DFT results

## Cd1 Hf1 O3 in #62
G₀W₀@r2SCAN (with r2SCAN's spin-orbit coupling added) results
computed least direct gap by G0W0 with spin-orbit coupling: 4.28 eV
computed excess of the least direct gap over the band gap by G0W0 with spin-orbit coupling: 0.00 eV

## Br2 O5 Sb4 in #14, window: 120 400
rev-vdW-DF2 results
strongest Raman line between 120 and 400 cm⁻¹: 252 cm⁻¹
highest vibration at Γ, without the longitudinal shift: 788 cm⁻¹

## Cu4 Si2 Zr1 in #136
r²SCAN results
resistivity at 300 K of a square wire 8 nm wide in r2SCAN: 36.1 μΩ cm

## hexagonal Y₂O₂S
r²SCAN results
bulk modulus: 127 GPa

## ν-DyBO₃
r2SCAN0 results
energy of formation: -3.43 eV/atom

## V-phase Sc₂AlSi₂, (310)-oriented surface
r²SCAN results
work function: 3.90 eV

## ordered Mg₀.₅Cd₀.₅O in #166
r2SCAN, without spin-orbit coupling, averaged at 300 K, over all directions results
mean hole mass: 1.34 mₑ

## Cu1 Nb1 Ti1 in #129
r²SCAN results
net moment: 0.00 μB/atom

## ordered Mg₀.₂₅Cd₀.₅Zn₀.₂₅Se in #82
r2SCAN+rVV10 results
lattice thermal conductivity along a at 300 K by the Boltzmann equation in r2SCAN: 5.21 W/(m K)
lattice thermal conductivity along b at 300 K by the Boltzmann equation in r2SCAN: 5.21 W/(m K)
lattice thermal conductivity along c at 300 K by the Boltzmann equation in r2SCAN: 4.80 W/(m K)
free path beyond which half of the heat is carried at 300 K by the Boltzmann equation in r2SCAN: 139.4 nm
mean lattice thermal conductivity with one isotope of each element at 300 K by the Boltzmann equation in r2SCAN: 5.17 W/(m K)
share of the heat-carrying phonons' scattering that is by four-phonon collisions at 300 K by the Boltzmann equation in r2SCAN: 17.9 %

## P1 Pd5 Zn1 in #123
r²SCAN results
net moment: 0.00 μB/atom

## Co3CuN in Pm-3m
r2SCAN+DMFT at 600 K with a fixed double counting, paramagnetic, with an assumed rate for phonons results
resistivity at 600 K by DMFT: 61.5 μΩ cm

## Li4Co3Sn3Sb2O16 in Cm
r2SCAN+U results
net moment: 0.00 μB/atom

## As2TeSe2 in C2/m, (40-1) surface
r²SCAN results
surface energy: 0.11 J/m2

## Co2 Fe1 Sc1 in #166
Meep, on r2SCAN results
wire-grid extinction ratio at 248 nm: 23.6 dB
wire-grid transmittance at 248 nm: 47 %

## Co1 Mn8 in #139
r2SCAN+rVV10 results
volume: 13.9 Å³/atom

## Cu2 Te4 Tl2 Zr1 in #12, (403̄)-oriented surface
r2SCAN+rVV10 results
surface energy: 0.35 J/m2